DFT results

When the reaction PhCOOH → C7H5O2* + H* (by C-H scission; PhCOOH = benzoic acid) on bare Ru(0001) (1.01 nm² cell) is calculated with r²SCAN+rVV10 (remark: not checked against measurements), the final-state energy with products adsorbed, relative to reactants at infinite separation is -3.17 eV.
We ran optB88-vdW//r²SCAN+rVV10 on the reaction MoO2Cl2 → MoO2Cl* + Cl* at a full inhibitor layer of hexanethiol (bound by HexSH → C6H13* + S* + ½ H2; 2.6 per nm²), less one molecule per cell, on bare Mo(110) surface (in-plane cell area 1.54 nm²) (remark: not checked against measurements) and found that its final-state energy with products adsorbed, relative to reactants at infinite separation is -4.39 eV.
When the reaction RhCp(CO)* → Rh(CO)* + (Cp)* on Rh(211) is calculated with optB88-vdW//rev-vdW-DF2 (remark: this method puts whole depositions too far uphill), the surface reaction energy ΔE, each adsorbate in its own cell is 0.03 eV.
When the reaction C4H9S* + H2O → BuSH + OH* at a full inhibitor layer of butanethiol (bound by BuSH + OH* → C4H9S* + H2O; 3.3 per nm²) on non-crystalline HfO2 with 6.7 surface OH groups per square nanometer (in-plane cell area 1.19 nm²) is calculated with ωB97M-V//r²SCAN+rVV10 (remark: r2SCAN+rVV10 missed its lab check on layers' densities and losses; one patch of a glass that a learned potential made), the ΔE_r for non-interacting reactants going to non-interacting products is 0.26 eV.
When the reaction Br* + H* → HBr(g) (recombinative desorption) at two neighbouring top atoms (Si-Br and Si-H) on otherwise H-terminated 4H-SiC(0001) (A_cell = 0.98 nm²) is calculated with r²SCAN+rVV10 (remark: not checked against measurements), the reaction energy to the separated products is 4.16 eV.
When the reaction HfCl4 → HfCl3* + Cl* at a full inhibitor layer of 1,2-ethanedithiol (bound by ethanedithiol → C2H4* + 2 S* + H2; 2.0 per nm²), less one molecule per cell, on bare W(110) surface (in-plane cell area 1.48 nm²) is calculated with optB88-vdW//r²SCAN+rVV10 (remark: not checked against measurements; the inhibitors move aside, over an unknown barrier), the final-state energy with products adsorbed, relative to reactants at infinite separation is -1.72 eV.
When the reaction [C4H9S]* + MoO2Cl2 → Cl* + [C4H9S]MoO2Cl at a full inhibitor layer of butanethiol (bound by BuSH → C4H9S* + ½ H2; 6.1 per nm²) on bare Co(0001) surface (in-plane cell area 1.47 nm²) is calculated with rev-vdW-DF2//r²SCAN+rVV10 (remark: not checked against measurements), the final-state energy with products adsorbed, relative to reactants at infinite separation is 0.95 eV.
When Al(C2H5)F_ads → Al(C2H5)_ads + F_ads on aluminum-terminated RuAl(100) is calculated with RPBE//rev-vdW-DF2 (remark: this method puts whole depositions too far uphill), the surface reaction energy ΔE, each adsorbate in its own cell is 0.56 eV.